compound, space group, system, method, calculated band gap [eV]
Mo2V7, C2/m, "(100) surface, slab thickness = 17.9 Å", HISS, 0.00